With r2SCAN+rVV10, we obtain for the reaction Al-O + NH3 → Al-NH2 + H-O of one molecule with one Al-O bond in amorphous phase of Al2SiO5 (state: pre-reaction complex, site: one bond selected for low TS energy, length: 1.7 Å, attacked Al neighbours: 4 O, leaving O neighbours: 2 Al, bond angle at leaving O: 126°) (remark: a learned potential made the glass; other bonds change too) an internuclear distance r between the attacked aluminum and the leaving oxygen of 1.72 Å, a distance between the attacked Al and the N of the molecule of 3.16 Å, a N(molecule)–H(transferred) distance of 1.03 Å and a distance d(O–H) between the leaving and transferred atoms of 1.85 Å. Calculations on the reaction Al-O + HF → Al-F + H-O of one molecule with one Al-O bond in amorphous phase of MgAl2O4 (at one 1.76 Å bond picked for a low transition state, with the attacked Al bonded to 4 O, and the leaving O to 2 Al and 1 Mg at angles of 109° and 151° to the bond, with the molecule beside it, before it reacts) with r2SCAN+rVV10 (remark: a learned potential made the glass; other bonds change too) yield an internuclear distance r between the attacked aluminum and the leaving oxygen of 1.80 Å, a distance between the attacked Al and the F of the molecule of 2.91 Å, a F(molecule)–H(transferred) distance of 1.02 Å and a distance d(O–H) between the leaving and transferred atoms of 1.43 Å.